Simulation summary

1. La4N2Se3 (C2/c): r2SCAN+rVV10 b-axis hole mass mh,b 1.1 m0, hole effective mass along the a axis 1.9 m0, hole effective mass along [001] 3.1 m0
2. C5H5CoN5O3 (P-1): r2SCAN+rVV10 b-axis hole mass mh,b 2.9 m0
3. SrHfO₃ (Cmcm, No. 63): DFT-r2SCAN b-axis hole mass mh,b 1.7 m0, hole effective mass along [001] 1.9 m0, hole effective mass along the a axis 14 m0
4. PbCu₂F₆ (C2/m, No. 12): DFT-r2SCAN hole effective mass at 11° from [10−1] 9.8 m0, hole effective mass at 6° from [101] 30 m0
5. Cs₂Au₂P₂S₆ (C2/m, No. 12): r2SCAN+rVV10 b-axis hole mass mh,b 1.1 m0, hole effective mass at 10° from [10−1] 1.2 m0, hole effective mass at 17° from [101] 6.7 m0
6. NbSeI3 (C2/c): r2SCAN+rVV10 hole effective mass at 16° from the a axis 1.4 m0, effective hole mass along a direction tilted 16° from the normal to the a–b plane 3.0 m0, b-axis hole mass mh,b 9.2 m0
7. Tl₂PuSbSe₄ (P2/m, No. 10): r2SCAN+rVV10 hole effective mass at 17° from [10−1] 4.3 m0, b-axis hole mass mh,b 16 m0, hole effective mass at 12° from [101] 20 m0
8. Bi3MnO7 (Pm): r2SCAN+U hole effective mass at 10° from [101] 10 m0, b-axis hole mass mh,b 13 m0, hole effective mass at 11° from [10−1] 14 m0
9. C15H10BrFO3S (P-1): r2SCAN+rVV10 hole effective mass along the a axis 1.6 m0
10. Hf₂N₂Se (P6₃/mmc, No. 194): DFT-r2SCAN hole effective mass in the ab plane 0.63 m0, hole effective mass along [001] 0.30 m0
11. ordered SrI₀.₅Cl₁.₅ (Amm2, No. 38): r2SCAN+rVV10 b-axis hole mass mh,b 2.9 m0, hole effective mass along [001] 3.5 m0, hole effective mass along the a axis 3.9 m0
12. K3Sr3AlP4 (P63mc): r2SCAN+rVV10 hole effective mass in the ab plane 3.2 m0, hole effective mass along [001] 0.39 m0
13. Na₂Ru(OH)₆ (P-3, No. 147): r2SCAN+rVV10 hole effective mass in the ab plane 14 m0, hole effective mass along [001] 12 m0
14. Al5Sb3Po3 (Pmm2): r2SCAN+rVV10 hole effective mass along the a axis 0.17 m0, hole effective mass along [001] 0.99 m0
15. GaSnCl₃ (R-3, No. 148): r2SCAN+rVV10 hole effective mass in the ab plane 4.6 m0, hole effective mass along [001] 4.5 m0
16. KNiPS4 (P42/mnm): r2SCAN+rVV10 hole effective mass in the ab plane 3.9 m0
17. HP-Bi2O3 (P31c): DFT-r2SCAN hole effective mass in the ab plane 6.0 m0, hole effective mass along [001] 0.78 m0
18. C10H10B2N4 (P21/m): r2SCAN+rVV10 b-axis hole mass mh,b 3.2 m0, effective hole mass mh along the reciprocal axis a* 7.1 m0
19. CoFe(PO4)2 (P1): r2SCAN+U effective hole mass mh parallel to [01−1] 2.8 m0, hole effective mass at 20° from the normal to the bc plane 3.2 m0, effective hole mass mh parallel to [111] 10 m0
20. C2H3ON5 (P21/m): r2SCAN+rVV10 hole effective mass along [001] 2.8 m0, b-axis hole mass mh,b 11 m0, effective hole mass mh along the reciprocal axis a* 37 m0
21. Bi₂MgSe₄ (R-3m, No. 166): r2SCAN+rVV10 hole effective mass in the ab plane 0.61 m0, hole effective mass along [001] 0.44 m0
22. MnScSe₃ (C2/m, No. 12): DFT-r2SCAN hole eff. mass (4° from c) 0.36 m0, b-axis hole mass mh,b 0.70 m0, hole effective mass at 4° from the normal to the bc plane 1.0 m0
23. W2O2(PO4)(P2O7) (P21/c): r2SCAN+U hole effective mass along [001] 2.0 m0
24. Cs₂TiI₂Cl₄ (I4/mmm, No. 139): r2SCAN+rVV10 hole effective mass in the ab plane 2.0 m0, hole effective mass along [001] 1.0 m0
25. Sr3LaMn2W2O12 (P21): r2SCAN+U b-axis hole mass mh,b 1.6 m0, hole effective mass along the a axis 4.2 m0
26. RbNaOsO₄ (I-4, No. 82): DFT-r2SCAN hole effective mass in the ab plane 20 m0
27. PdGaCrO6 (P42nm): DFT-r2SCAN hole effective mass in the ab plane 0.91 m0
28. NaCuIn₂Te₄ (I-4, No. 82): r2SCAN+rVV10 hole effective mass in the ab plane 0.85 m0, hole effective mass along [001] 0.87 m0
29. C₃H₆Cl₄CuN₂O (P2₁/c, No. 14): r2SCAN+rVV10 hole effective mass along [001] 1.1 m0
30. ScOF (Fddd, No. 70): DFT-r2SCAN hole effective mass along the a axis 1.4 m0, hole effective mass along [001] 2.9 m0, b-axis hole mass mh,b 3.2 m0
31. KPO₃ (Pnma, No. 62): DFT-r2SCAN b-axis hole mass mh,b 2.3 m0, hole effective mass along [001] 9.9 m0, hole effective mass along the a axis 15 m0
32. Cs₂Ni(NO₃)₄ (P-1, No. 2): r2SCAN+U hole effective mass at 11° from the normal to the bc plane 31 m0